Computed values

Crystal & System & Functional & Average electron effective mass [m₀] \\
\hline
PbSe & 2D slab & r2SCAN meta-GGA & 0.14 \\